- OsW2Ta3 in P-3m1, spin-orbit: if heavy: the bands' velocities (r²SCAN, with PBEsol's spin-orbit correction) Drude plasma energy at the r2SCAN level, with any correction for the spin-orbit interaction 5.10 eV
- VW3 in Immm, spin-orbit: if heavy: the bands' velocities (r²SCAN, with PBEsol's spin-orbit correction) Drude plasma energy at the r2SCAN level, with any correction for the spin-orbit interaction 6.16 eV
- ZnHf3N in Cmcm: the bands' velocities (r²SCAN, with PBEsol's spin-orbit correction) Drude plasma energy at the r2SCAN level, with any correction for the spin-orbit interaction 3.84 eV
- Bi4Sc5Te in I4/m: the bands' velocities (r²SCAN, with PBEsol's spin-orbit correction) Drude plasma energy at the r2SCAN level, with any correction for the spin-orbit interaction 2.94 eV
- ScHfGe4 in Amm2: the bands' velocities (r²SCAN, with PBEsol's spin-orbit correction) Drude plasma energy at the r2SCAN level, with any correction for the spin-orbit interaction 4.40 eV